{"formula": "PdAuZnAl", "sg": "P4mm", "xc": "DFT (r2SCAN)", "DOS(E_F) [per eV per atom]": 0.26}
{"formula": "La3Sr3Si4", "sg": "Amm2", "xc": "DFT (r2SCAN)", "volume [A^3/atom]": 29.8}